## substrate-free HfO₂ film with a thickness of 6 cation layers, cut parallel to the (001) plane of the polar Pca21 crystal, polar c axis, +1.5% in-plane biaxial strain, 1 OH⁻ on the P+ face and 1 H⁺ on the P− face per 27 Å²
one-shot HSE06 on r2SCAN+rVV10 orbitals and geometries results
remark: not checked against measurements
surface energy (mean of both faces, relative to the equally strained crystal and free H2O at 0 K): 1.26 J/m2
energy relative to the bulk monoclinic (P21/c) phase without strain and free H2O at 0 K: 447.0 meV per cation
energy of the equally strained crystal that it was cut from relative to the bulk monoclinic (P21/c) phase without strain: 91.8 meV per cation

## ZrSi₂(111) slab (Cmcm), outer planes as cut: Si/Si2/Si/Zr at depths of 0.0/0.8/1.6/1.7 Å, axes: 3.7 × 14.8 × 3.7 Å
rev-vdW-DF2 results
remark: not checked against measurements
surface energy (at mid-range chemical potentials): 2.10 J/m2
surface energy (Si-poor limit): 2.14 J/m2
surface energy (Si-rich limit): 2.06 J/m2